Computed values

formula & space group & case & theory & remark & result \\
\hline
Cu2Ni3Ge2 & R-3m & (10-11) surface, 10.1 Å film & r2SCAN+rVV10 & - & E_vac − EF 4.9 eV \\
InPd2Ce2 & P4/mbm & - & PBEsol+SOC & doubtful & magnetic moment per atom 0.0 Bohr magnetons per atom \\
Bi2Zn2Ba(1 0 0) slab & I4/mmm & 7.5 Å thick & SOGGA & doubtful: it includes the strain energy of another functional's geometry & surface energy per unit area 0.5 J m-2 \\
Mn2YB2 & I4/mmm & - & DFT (PBEsol) & - & near-Fermi-level density of states (DOS, window half-width ≈ 0.2 eV) 0.681 states/eV per atom; spin polarization around the Fermi energy 36.20 %; Hill shear modulus 86.48 GPa; E_Hill 207.6 GPa; elastic constant C11 201.9 GPa; elastic constant C12 145.1 GPa \\